Computed values

an O vacancy with 2 La in place of 2 Hf beside it near the interface of amorphous HfO2 on amorphous SiO2, 1.2 Å into the amorphous HfO2 from interface 1 / HISS (remark: one site in one model; a nearby site is lower; a lower state of another sort isn't counted; a lower structure may be missing; a hybrid's energy for a metal is a doubtful reference; not checked against measurements) / passivation reaction energy (negative if exothermic) exchanging atoms with double hcp La and hcp Hf (Fermi level at mid-gap of amorphous HfO2) -0.97 eV